Ba2P2TeO9 (space group P-1), neutral Ba vacancy (V_{Ba}), Ba-rich by r2SCAN meta-GGA -> formation energy E_f 9.9 eV
BiGaO3 (space group Pcca), neutral O vacancy, O-rich by r2SCAN+rVV10 -> formation energy E_f 4.2 eV